Simulation summary

RbFe(HPO3)2 (P6_3mc) was studied in r2SCAN+U, where its conduction-band effective mass parallel to the ab plane equals 4.6 mₑ.
Within r2SCAN meta-GGA, Rb2CaF4 (I4/mmm) is found to have a conduction-band effective mass parallel to the ab plane of 0.52 mₑ and an electron effective mass me* along the c direction of 0.60 mₑ.
Rb2EuP4O12 (I-4) was studied in r2SCAN meta-GGA, where its conduction-band effective mass parallel to the ab plane equals 0.51 mₑ and its electron effective mass me* along the c direction equals 0.54 mₑ.
LaBi3Cr4O12 (Pm) was studied in r2SCAN+U, where its me*[010] equals 0.88 mₑ, its conduction-band effective mass at 3° from [10−1] equals 1.4 mₑ and its conduction-band effective mass at 4° from [101] equals 1.9 mₑ.
Within r2SCAN+rVV10, Bi2MgF12 (P-1) is found to have an effective mass of electrons (3° from the normal to the a–c plane) of 0.94 mₑ, a conduction-band effective mass at 5° from [10−1] of 0.99 mₑ and an electron mass 25° off the a-axis of 1.1 mₑ.
Within r2SCAN+rVV10, Rb4AgAuP2 (C2/m) is found to have an electron effective mass me* at 2° from the (001) normal of 0.20 mₑ, a me*[010] of 0.59 mₑ and an electron mass 2° off the a-axis of 0.71 mₑ.
C36H44 (P-1) was studied in r2SCAN+rVV10, where its conduction-band effective mass at 2° from [110] equals 1.3 mₑ and its conduction-band effective mass at 2° from [1−10] equals 24 mₑ.
MgMnV2O6 (Cm) was studied in r2SCAN+U, where its electron effective mass me* at 14° from the (001) normal equals 5.9 mₑ, its electron mass 14° off the a-axis equals 7.3 mₑ and its me*[010] equals 17 mₑ.
Within r2SCAN meta-GGA, BaPa(PO4)2 (C2/c) is found to have a me*[010] of 49 mₑ.
Within r2SCAN+rVV10, Sr4Bi2S (I4/mmm) is found to have a conduction-band effective mass parallel to the ab plane of 0.12 mₑ and an electron effective mass me* along the c direction of 0.14 mₑ.
C18H26Mo4N6O14 (P-1) was studied in r2SCAN+rVV10, where its electron m* (∥ a) equals 1.2 mₑ.
ErCuW2O8 (P2/c) was studied in r2SCAN meta-GGA, where its me*[010] equals 2.3 mₑ, its conduction-band effective mass at 2° from [10−1] equals 2.7 mₑ and its me* at 22° from the (100) plane normal equals 7.9 mₑ.
Within r2SCAN+rVV10, K2MgGeTe4 (I-42m) is found to have a conduction-band effective mass parallel to the ab plane of 0.36 mₑ and an electron effective mass me* along the c direction of 0.40 mₑ.
Ca4BiI5 (C2/m) was studied in r2SCAN+rVV10, where its me*[010] equals 0.30 mₑ, its electron effective mass me* along the c direction equals 0.38 mₑ and its electron effective mass perpendicular to the bc plane equals 2.4 mₑ.
Rb2CoS2 (Ibam) was studied in r2SCAN+rVV10, where its electron effective mass me* along the c direction equals 4.1 mₑ and its electron m* (∥ a) equals 46 mₑ.
CuZnW2O8 (P1) was studied in r2SCAN meta-GGA, where its me* at 6° from the (100) plane normal equals 7.4 mₑ and its conduction-band effective mass at 7° from [01−1] equals 32 mₑ.
NaBaCr2F9 (P2_1/c) was studied in r2SCAN+U, where its electron mass 9° off the a-axis equals 8.2 mₑ and its electron effective mass me* at 9° from the (001) normal equals 35 mₑ.
BaZn(CO3)2 (R-3) was studied in r2SCAN meta-GGA, where its conduction-band effective mass parallel to the ab plane equals 0.63 mₑ and its electron effective mass me* along the c direction equals 1.6 mₑ.
Within r2SCAN meta-GGA, Fr2SbF8 (C2/m) is found to have an electron effective mass me* along the c direction of 26 mₑ.
C4H4Br2O2 (Pbca) was studied in r2SCAN+rVV10, where its electron effective mass me* along the c direction equals 0.90 mₑ, its electron m* (∥ a) equals 2.0 mₑ and its me*[010] equals 19 mₑ.
Within r2SCAN+rVV10, Cs3CeY2S6 (C2/m) is found to have an electron effective mass me* at 3° from the (001) normal of 0.61 mₑ and a me* perpendicular to that axis of 0.53 mₑ.
Within r2SCAN meta-GGA, MgMo3S4 (P-1) is found to have an electron mass 12° off the a-axis of 0.71 mₑ, a conduction-band effective mass at 15° from [01−1] of 0.79 mₑ and a conduction-band effective mass at 23° from [011] of 1.8 mₑ.
Within r2SCAN+rVV10, PbFCl-type BaBrF is found to have a conduction-band effective mass parallel to the ab plane of 0.42 mₑ and an electron effective mass me* along the c direction of 0.92 mₑ.
LuZrF7 (P21) was studied in r2SCAN meta-GGA, where its me*[010] equals 2.8 mₑ and its electron m* (∥ a) equals 3.0 mₑ.